formula & space group & theory & E$_{form}$ [eV atom⁻¹] & observed \\
\hline
BaRhO3 & Cmcm & r2SCAN & -1.75 & - \\
NaHS & P21/m & r2SCAN & -0.81 & NaHS (R-3m): formation enthalpy -237.23 kJ/mol (298 K) \\